{"formula": "Ti2PdPt", "sg": "C2/m", "xc": "DFT-r2SCAN", "crystallographic density D_x [g/cm³]": 10.67, "mean nearest-neighbor separation [Å]": 2.708, "a-axis lattice constant [Å]": 9.191, "b [Å]": 5.549, "unit cell dimension c [Å]": 6.661, "∠(a, c) of the conventional cell [deg]": 133.3}